Simulation summary

| Formula | Space group | experiment | Theory | Remark | Result |
|---|---|---|---|---|---|
| FeVO₃ | R3c | FeVO3 (phase not stated): saturation moment per atom = 0.03 μB (4.2 K, at 11 kG, weak net moment, vibrating coil magnetometer) | r²SCAN | - | total magnetic moment per atom 1.16 μ_B/atom |
| Sn₃SiO₈ | C2/m | - | CHGNet 0.3.0 (machine-learned potential) | - | average volume per atom 11.3 Å3/atom |
| ZrMo₂N₃ | Immm | - | MS2 | doubtful: it includes the strain energy of another functional's geometry | E_f -0.70 eV/atom |
| ReMn₂Sn | Fm3̄m | - | LDA | doubtful | E_f 0.29 eV/atom |